{"formula": "O interstitial in the interfacial region of Al2O3 on Ga-terminated (001) GaAs", "case": "8.1 Å into the GaAs from interface 2, the lower cation-terminated (001) face of GaAs against Al2O3, bonded to 1 As + 1 Ga at charge 0, bonded to 4 Ga at charge -2", "xc": "HSE06", "remark": "one site in one model; this method missed its lab check", "isotropic As-75 hyperfine coupling of the atom with the most spin (charge state -1) [MHz]": 174.0}